Compound & System & Method & Remark & ¹⁷O NMR quadrupolar coupling parameter C_Q [MHz] & EFG tensor asymmetry \\
\hline
low-density amorphous structure of InGaZnO$_{4}$ at 5.53 grams per cubic centimetre & O atom (bonded to 2 In and 2 Zn; 3.78 Å from the defect) at interstitial H (charge +1; as a hydroxyl; nearest metals Ga at 2.3 Å, In at 2.8 Å, In at 2.9 Å, In at 3.2 Å and In at 3.3 Å) & DFT-r2SCAN & such values missed their lab check; a learned potential made the glass & 3.36 & 0.62 \\